crystal	space group	method	magnetic moment [μB/atom]
Bi2Au3Cs3	#166	GGA-PBE	0.00
Cs2Cu2PdO4	P21/m	r2SCAN meta-GGA	0.00